interstitial hydrogen in low-density amorphous InGaZnO₄ (5.53 g/cm³), 168-atom model no. 7, EF = E_CBM, chemical potential from ½H₂
functional: r2SCAN
remark: a learned potential made the glass; the activation energy is too high, to judge by measurements
formation plus migration energy for long-range diffusion, from the lowest-energy site, charge state +1: 0.11 eV